Calculated properties

With r2SCAN+rVV10, without spin-orbit coupling, over all directions, we obtain for MoO12Te3Y2 (No. 62) an electron effective mass of 2.22 m_0.
Calculations on chalcopyrite MgP2Sn with r2SCAN meta-GGA yield an electron effective mass of 0.19 m_0.
With r2SCAN+rVV10, without spin-orbit coupling, over all directions, we obtain for O10Sc2Se3 (No. 14) an electron effective mass of 5.79 m_0.
Calculations on LiTl(CN)4 (P-43m) with r2SCAN meta-GGA yield an electron effective mass of 3.09 m_0.
Calculations on Mg2SnGeP4 (I-4) with r2SCAN meta-GGA yield an electron effective mass of 0.57 m_0.
Calculations on Mg3Hg2Se5 (I-4m2) with r2SCAN+rVV10, without spin-orbit coupling, over all directions yield an electron effective mass of 0.16 m_0.
With r2SCAN+rVV10, without spin-orbit coupling, over all directions, we obtain for InGeTe3 (P-31m) an electron effective mass of 0.39 m_0.
Calculations on silicon diselenide (SiSe2) (No. 122) with r2SCAN meta-GGA yield an electron effective mass of 0.46 m_0.
With HSE06 with spin-orbit coupling where it matters, over all directions, we obtain for ullmannite-type IrSSb an electron effective mass of 1.41 m_0.
With HSE06 with spin-orbit coupling where it matters, over all directions, we obtain for zinc-blende Ge0.5Si0.5 (No. 216) an electron effective mass of 0.28 m_0.
Calculations on K2Zn3O4 (C2/c) with HSE06 with spin-orbit coupling where it matters, over all directions yield an electron effective mass of 0.35 m_0.
With HSE06 with spin-orbit coupling where it matters, over all directions, we obtain for Br4MgNi (No. 12) (carriers: electrons) (remark: without spin-orbit coupling) an electron effective mass of 3.78 m_0.
Calculations on tetraindium triselenide (In4Se3) (No. 58) with HSE06 with spin-orbit coupling where it matters, over all directions yield an electron effective mass of 0.16 m_0.
With r2SCAN+U+rVV10, without spin-orbit coupling, over all directions, we obtain for potassium hexafluorotitanate (K2TiF6) (No. 164) an electron effective mass of 27.51 m_0.
With r2SCAN meta-GGA, we obtain for ordered Cd0.25Zn0.75Te (No. 215) an electron effective mass of 0.12 m_0.
With HSE06 with spin-orbit coupling where it matters, over all directions, we obtain for KLiO4Zn3 (No. 8) an electron effective mass of 0.35 m_0.